compound	symmetry	system	method	remark	result
a shorted capacitor of polar (Pca21) Hf0.5Zr0.5O2 (111) between Ir(111) electrodes	-	6 cation planes thick, ordered alloy, fcc Ir strained to fit the film, abrupt single-domain model, polarization counted from cubic fluorite, polarized from bottom to top, with one O vacancy just above cation plane 1 from the bottom (by its place in the cubic fluorite), on a site that is fourfold in the bulk, one per 45 Å², neutral cell, planes counted from the interface that the polarization points away from	r²SCAN+rVV10	not checked against measurements	shift of the local bands in cation layer 1 caused by the defect, measured from the Fermi energy 0.03 eV; shift of the local bands in cation layer 2 caused by the defect, measured from the Fermi energy -0.33 eV; shift of the local bands in cation layer 3 caused by the defect, measured from the Fermi energy -0.24 eV; shift of the local bands in cation layer 4 caused by the defect, measured from the Fermi energy -0.15 eV; shift of the local bands in cation layer 5 caused by the defect, measured from the Fermi energy -0.09 eV; shift of the local bands in cation layer 6 caused by the defect, measured from the Fermi energy -0.03 eV
Rh(hfac)(CO)2(ads) → Rh(CF3C(O)CC(CF3)O)(CO)2(ads) + H(ads) on Rh(111) bearing 5.7 CO per square nanometre	-	1.57 nm² cell, hfac: hexafluoroacetylacetonate	rev-vdW-DF2	this method missed its lab check on clean surfaces' barriers; the barrier may be too high, as the path starts above the reactants' lowest state	forward activation barrier from the adsorbed reactant 1.36 eV; E_TS − E(gas-phase reactant) -1.10 eV; change in transition-state energy from the clean surface, with both energies relative to the gas 0.91 eV
Ag₁ on 3% biaxially strained (tensile) graphene	-	-	r²SCAN+rVV10	this method missed its lab check on metal adatoms	adsorption energy relative to the free atom (negative = bound) -0.289 eV
short-circuited Ir(110)/ZrO2(100)/Ir(110) capacitor with a tetragonal (P42/nmc) film	-	thickness 8 cation planes, lattice fixed to that of the polar phase, pseudocubic notation, in-plane fourfold axis along the long axis of the polar phase, fcc Ir electrodes matched to the film, abrupt single-domain	RPBE on r²SCAN+rVV10 geometries	not checked against measurements	through-thickness electric field in the film (absolute value) 0.4 MV/cm
indium gallium zinc oxide (InGaZnO4)	P2/m	O–Al defect pair (O_i–Al_Zn), ordered-cation model, N↑ − N↓ equivalent to 0 μB at q = +1 and 1 μB at q = 0, q = +1 not in its lowest-energy configuration but a metastable one	HSE06 hybrid DFT	a lower electronic state was found; one charge is never the lowest (negative U); one vibration describes it poorly; from an extrapolated curve; such values missed their lab check	Huang–Rhys factor in charge state 0, starting from the geometry of charge state +1 110
divanadium nitride (V2N)	P-31m	interstitial O atom, another low-energy configuration, substitutional O on the N sublattice with the ejected N left off-lattice, O with 6 V and 1 N neighbors and 0.17 Å from the closest N site of the perfect crystal	r2SCAN meta-GGA	not checked against measurements	ΔE without ZPE vs. the lowest-energy r2SCAN site (O next to 6 V and 2 N) 0.14 eV
β-trisilicon tetranitride	-	Si–B defect pair (Si_N–B_Si), charge +1, spin 1/2, on the N site with 3 Si at a mean 1.73 Å, about C1 symmetry, nucleus: N with 1 B at 1.51 Å and 2 Si at 1.74 to 1.75 Å, 2.78 Å from the atom with the most spin	r²SCAN on HSE06 geometries	in a test radical the isotropic part was over 25% off the all-electron value	isotropic ¹⁴N hfcc 30.3 MHz; ¹⁴N dipolar HFCC A_dip (A∥ = A_iso + 2A_dip) 6.42 MHz
titanium trialuminide (TiAl3)	I4/mmm	D0₂₂, uniaxial tension along [100], other stresses relaxed	r2SCAN meta-GGA	-	tensile Cauchy stress σ at a strain of 1% 1.67 GPa; tensile Cauchy stress σ at a strain of 2.5% 4.15 GPa; tensile Cauchy stress σ at a strain of 5% 8.19 GPa; tensile Cauchy stress σ at a strain of 7.5% 12.0 GPa; tensile Cauchy stress σ at a strain of 10% 15.5 GPa; tensile Cauchy stress σ at a strain of 12.5% 17.8 GPa
Ga vacancy near the interface of SiO2 on the polar faces of GaN	-	3.9 Å into the GaN from interface 2 (N-face (000-1) GaN against SiO2), site bonded to 4 N	HSE06 hybrid DFT	one site in one model; the defect moves or rebonds away from this site	net magnetic moment (spin only) in charge state +2 1 μB; R_min(N-N) across the vacancy (charge +2) 1.42 angstrom; largest Hirshfeld atomic magnetic moment, on N, in charge state +2 0.58 μB
amorphous In-Ga oxide (In:Ga = 2:1)	-	O atom (bonded to 2 In and 1 Ga; 1.64 Å from the defect) at interstitial H (charge +1; as a hydroxyl; nearest metals Ga at 2.3 Å, In at 2.4 Å, Ga at 2.6 Å, In at 3.0 Å and In at 3.4 Å)	r2SCAN meta-GGA	not checked against measurements; a learned potential made the glass; without the cell's charged background, about 0.2 eV higher per unit of positive charge; with the core hole its sign may differ	O 1s binding energy shift in the initial-state approximation, relative to the O mean in the pristine film 0.11 eV; initial-state chemical shift of the O 1s XPS binding energy from the same atom's defect-free value 0.07 eV
hydroxylated bixbyite-type In2O3(111), 3.4 bridging OH/nm²	-	etch step *In + *OH + HF(g) + NH3(g) → *In-F + H2O(g) + NH3(g) (HF turning OH into H2O, with NH3 as the proton's relay), cell area 1.78 nm²	r²SCAN+rVV10	not checked against measurements; a better way to the gas may need less; a higher saddle may lie on the way; includes a rearrangement after desorption; the barrier may be largely the molecule's release from another site; the saddle covers only a later part of the step	ΔE_overall (maximum of later-state minus earlier-state energy, incl. desorption) 2.04 eV
Co diffusion along the (21-31) twin boundary in hcp Ru	-	-	DFT (PBEsol)	the same calculation in r2SCAN missed its lab check	activation energy Q for diffusion parallel to [-12-1-3], incl. any defect formation 2.50 eV; activation energy including any defect formation (in the plane, perpendicular to [-12-1-3]) 3.05 eV; minimum activation energy over directions, referenced to bulk diffusion -2.69 eV; activation energy in the easiest direction minus the bulk value, plus the segregation energy -3.19 eV